Calculated properties

## TlZnCl3 (space group Cc), Te substituting for Cl (site 2 of 3), 1 in 18
RS-DDH results
remark: doubtful
theoretical largest gap near EF: 2.973 eV

## Cu2ZrSTe2 (space group P-1)
PBEsol0 results
theoretical largest gap near EF: 1.379 eV
theoretical energy separation between the highest filled and lowest empty states: 1.379 eV

## rutile titanium(IV) oxide, Cr_Ti, 1 in 8
HSE results
theoretical largest gap near EF: 1.960 eV
theoretical energy separation between the highest filled and lowest empty states: 1.960 eV
net spin magnetic moment per cell: 2 μB
maximum atom-resolved spin moment: 1.714 μB
experiment: undoped TiO2 (rutile, P42/mnm): band gap = 3.1 eV (nominal reported gap)

## SC16 gallium monoarsenide
HISS+SOC results
theoretical largest gap near EF: 0.231 eV
theoretical energy separation between the highest filled and lowest empty states: 0.231 eV
experiment: GaAs (F-43m): band gap = 1.43 eV (bulk)

## strontium hafnium oxide (space group R-3c)
GGA-PBEsol results
theoretical largest gap near EF: 4.068 eV
theoretical energy separation between the highest filled and lowest empty states: 4.068 eV
experiment: SrHfO3 (cubic perovskite, Pm-3m): band gap = 6.1 eV

## ordered CdS0.25Se0.75 (space group Pmm2), V_Cd⁰ (next to 2 S and 2 Se), 32-atom cell
HSE results
theoretical largest gap near EF: 1.677 eV
theoretical energy separation between the highest filled and lowest empty states: 0.000 eV

## ZnIn2TiO6 (space group R3), O_i⁰, 40-atom cell
DD-RSH-CAM results
theoretical largest gap near EF: 5.220 eV
theoretical energy separation between the highest filled and lowest empty states: 5.220 eV

## ordered Cs0.5Rb0.5MgSb (space group P4mm)
DFT-LDA results
theoretical largest gap near EF: 0.863 eV
theoretical energy separation between the highest filled and lowest empty states: 0.863 eV